Calculated properties

According to TASK, O-site C with added H close to the a-SiO2/a-InGaZnO4 interface (4.0 Å into the a-InGaZnO4 from interface 1) (remark: one site in one model; one charge is only metastable; the glass itself may hold the carrier; the passivant doesn't stay bonded at the defect; includes a wider rearrangement of the stack; an unsure charge correction; its depth differs with its charge; the same calculation in HSE06 missed its lab check) has a +7/+6 CTL referenced to the VBM of amorphous InGaZnO4 of 2.95 eV.